Simulation summary

Compound  Symmetry  Case  Theory  Remark  Result
amorphous HfO2 with 6.7 OH per nm²  -  surface Hf atom (bonded to 6 O; 1.7 Å below the adsorbate-free surface's top heavy atom) beside the adsorbed product of the step O-H* + O-Hf(NEtMe)3* → (O)2Hf(NEtMe)2* + HNEtMe (earlier: Hf(NEtMe)4 binds at O-H and loses NEtMe as HNEtMe), coverage 0.84 per nm²  HSE06 ΔSCF on r2SCAN+rVV10 geometries  its lab check passed, but had no case like this; one small patch, and a learned potential made the glass; the product may have lower forms; less sure for a transition metal in a compound  Hf 4f7/2 CLS relative to the substrate component -0.03 eV
GaP (F-43m) with B on 3.12% of the Ga sites (7.7×10²⁰ cm⁻³)  -  periodic array of neutral dopants, at the undoped r2SCAN lattice, no spin-orbit coupling  LAK on r2SCAN geometries  the same calculation in HSE06 missed its lab check  theoretical dopant-induced band-gap change ΔE$_{g}$ between host-derived band edges -0.046 eV
initially bare Si-Co-Si-trilayer-terminated CoSi$_{2}$(111) after adsorption of 16.4 Cl per nm²  -  reaction Cl(g) → Cl(surface), 1.10 nm² cell  rev-vdW-DF2//r2SCAN+rVV10  not checked against measurements; a rebuilt layer, which a real surface needn't reach; r2SCAN+rVV10's magnetism here may be an artefact  mean reaction energy between zero coverage and this coverage -2.94 eV
bare β-Ga2O3(010)  -  band of the antisymmetric deformation of CH3 bonded to N (4 modes per cell) at the reacting site after the step SiMe3(NMe2) → SiMe3* + NMe2*, 1.4 nm² cell  r2SCAN+rVV10  such values missed their lab check in r2SCAN+rVV10; the product may have lower forms  ω$_{harm}$ (lowest mode of the band) 1484 cm⁻¹; harmonic wavenumber of the highest mode in the band 1507 cm⁻¹; harmonic wavenumber ν̃ probed by a surface-normal electric field 1503 cm⁻¹; ω$_{harm}$ (E ∥ surface) 1497 cm⁻¹
clean Si(001)-2×1, with its top two layers of Ge  -  band of the bend of GeH bonded to three Ge (2 modes per cell) at the reacting site after the step AsH3(g) → AsH2* + H* (at the two atoms of one dimer (bare Ge and bare Ge)), 2.4 nm² cell  GGA-PBEsol  not checked against measurements; the product may have lower forms  infrared band strength per cell for out-of-plane polarisation 0.6 km/mol
NiSi  Pnma  free-standing 0.67 nm thick (010) film, 4 atomic layers, with 3.5 Cl atoms/nm² adsorbed in an ordered layer on the top face, 300 K, current along [100]  PBEsol on rescaled r2SCAN geometries  not checked against measurements  ballistic electrical conductance per unit width with a rigid -0.2 eV shift of the Fermi level 3.61 G₀/nm; ballistic electrical conductance per unit width with a rigid -0.1 eV shift of the Fermi level 3.95 G₀/nm; ballistic electrical conductance per unit width with a rigid +0.1 eV shift of the Fermi level 4.75 G₀/nm; ballistic electrical conductance per unit width with a rigid +0.2 eV shift of the Fermi level 5.32 G₀/nm
amorphous oxide with a metal composition of In:Ga:Zn = 5:1:3  -  In atom (with a share of the trapped electrons; neighbours O at 2.07, 2.20, 2.30 and 2.44 Å; nearest metal In at 2.90 Å; 1.64 Å from the defect) at an O vacancy with one H 2.5 Å away (charge -1; as H on metal; the missing O was bonded to 3 In and 1 Zn; the metals nearest to the vacant site are In at 1.6 Å, In at 1.8 Å, Zn at 2.7 Å, In at 2.7 Å and In at 3.3 Å)  HSE06 on r2SCAN geometries  such values missed their lab check, which had only other elements; a learned potential made the glass; metals trap two of the electrons, and in HSE06 such forms are almost never as stable as charge +1  ¹¹⁵In quadrupolar coupling constant C_Q 279 MHz; EFG tensor asymmetry 0.71
(111) facet of BaF$_{2}$  -  reaction Ba* + 2 F* + 2 SiCl4(g) → Ba vacancy + BaCl2(g) + 2 SiFCl3(g) at a top Ba atom (originally bonded to 7 F), 1.48 nm² cell  rev-vdW-DF2//r2SCAN+rVV10  r2SCAN+rVV10 missed its lab check on which materials etch  ΔE$_{rxn}$ per atom removed (overall reaction) 4.23 eV
gallium(III) arsenide  -  Ga–Ga defect pair (Ga$_{\mathrm{As}}$–Ga$_{\mathrm{As}}$), charge -1, spin 1/2, about C1 symmetry, nucleus: Ga with 4 Ga at 2.39 to 2.55 Å, part of the defect and with the most spin  HSE  sensitive to the k-mesh  Voronoi spin population of the atom 0.236 electrons; local s-channel spin population (PAW-sphere projection) -0.001 electrons; p-projected spin magnetization within the atom's PAW sphere 0.195 electrons; atomic d spin population ρ$_{d}$ (PAW sphere) 0.010 electrons
aluminum nitride  -  Hf–O defect pair (Hf$_{\mathrm{Al}}$–O$_{\mathrm{N}}$), charge -1, spin 1/2, about Cs symmetry, nucleus: N with 3 Al at 1.86 to 1.89 Å and 1 Hf at 2.09 Å, 2.09 Å from the atom with the most spin, mean of 2 alike  PBEsol on HSE06 geometries  -  isotropic ¹⁴N hfcc 0.26 MHz; nitrogen-14 anisotropic hyperfine parameter (A∥ − a)/2 1.30 MHz; quadrupolar coupling constant C$_{Q}$ for nitrogen-14 -0.77 MHz; Voronoi spin population of the atom 0.042 electrons
loss of one H atom from adsorbed Ir(CH$_{2}$CHCH$_{2}$)$_{3}$ to the Ir(211) surface, leaving Ir(CH$_{2}$CHCH$_{2}$)$_{2}$(CH$_{2}$CHCH)* and H*, at an oxygen precoverage of 7.7 atoms per nm²  -  1.82 nm² cell  harmonic transition-state theory on optB88-vdW//rev-vdW-DF2  the same calculation in rev-vdW-DF2 missed its lab check on clean surfaces' barriers; may be too fast, as any rise to the separated fragments isn't counted  log₁₀ of the forward rate constant k$_{f}$ (s⁻¹) at 200 °C 1.6; log₁₀ of the forward rate constant k$_{f}$ (s⁻¹) at 300 °C 3.3; log₁₀ of the forward rate constant k$_{f}$ (s⁻¹) at 400 °C 4.5; decadic logarithm of the reactive sticking coefficient at 300 °C in the absence of blocking by the layer 0.0
the aqueous cleavage of the Sc-N bond of Sc(OH)2(H2O)-NHSc(OH)2(H2O) (a cluster model of ScN) by F⁻  -  3 further explicit waters, etchant at 1 mol/L, a path on which the metal first binds the new group  r2SCAN-D4/SMD//B3LYP-D4  this method missed its lab check; includes the metal's uptake of water; the metal may hold too few waters; forms with a further bridge, which can be much lower, were left out  free energy of the pre-reaction complex with respect to the isolated reactants at 25 °C -51.5 kJ mol⁻¹; ΔG‡(TS1) vs. separated reactants (Sc–F formation, 25 °C) -20.5 kJ mol⁻¹; ΔG$_{PC}$ relative to isolated reactants (T = 25 °C) -141.3 kJ mol⁻¹
amorphous gallium zinc oxide with an atomic Ga:Zn ratio of 1:1  -  O atom (neighbours Ga at 1.89 Å (which has 4 O), Ga at 1.90 Å (4 O), Ga at 1.99 Å (4 O), Zn at 2.48 Å (4 O); 2.62 Å from the defect) at an O vacancy (charge +2; the missing O was bonded to 1 Ga and 3 Zn; nearest metals Ga at 2.2 Å, Zn at 2.7 Å, Zn at 2.8 Å, Zn at 2.8 Å and Zn at 3.1 Å)  r2SCAN ΔSCF  not checked against measurements; a learned potential made the glass; includes a lasting rearrangement of the glass; without the cell's charged background, about 0.2 eV higher per unit of positive charge  ΔBE(O 1s) relative to the O mean in the defect-free film 1.24 eV
amorphous In-Zn oxide (In:Zn = 2:1)  -  In atom (bonded to 5 O and 1 H; to 6 O without the defect; 2.11 Å from the defect) at an O vacancy holding one H (charge +1; as H on metal; the missing O was bonded to 3 In and 1 Zn; nearest metals In at 2.1 Å, In at 2.2 Å, In at 2.5 Å, Zn at 2.7 Å and In at 3.6 Å)  HSE06 on r2SCAN geometries  such values missed their lab check, which had only other elements; a learned potential made the glass; includes a lasting rearrangement of the glass  ¹¹⁵In quadrupolar coupling constant C_Q 177 MHz
gas-phase proton-transfer reaction AlH(CH$_{3}$)$_{2}$ + HBr → AlH(CH$_{3}$)Br + CH$_{4}$  -  -  transition-state theory with Eckart tunneling on PBE0-D3(BJ)//ωB97X-D3(BJ)  the same calculation in ωB97M-V missed its lab check on rates  log10 of the high-pressure-limit rate constant (cm³ molecule⁻¹ s⁻¹) at 100 °C -11.6; log10 of the high-pressure-limit rate constant (cm³ molecule⁻¹ s⁻¹) at 200 °C -11.9; log10 of the high-pressure-limit rate constant (cm³ molecule⁻¹ s⁻¹) at 300 °C -12.0; log10 of the high-pressure-limit rate constant (cm³ molecule⁻¹ s⁻¹) at 400 °C -12.1
a-InGaZnO$_{4}$ dosed with 7.7 HF per nm², starting from the bare surface  -  recoil ejection of H2O from the surface, kick along the outward normal to the group H2O as a whole, which has 1 O-Zn bond to the surface and whose O lies 0.65 Å below the highest atom, 1.16 nm² cell at 0 K  r2SCAN molecular dynamics  not checked against measurements; may be off, as the trajectory didn't conserve energy well; a learned potential made the glass; the threshold for a recoil of one of its atoms alone could be quite different  recoil energy at the ejection threshold 1.70 eV; ratio of the recoil energy threshold to the removal energy with atoms held fixed 1.00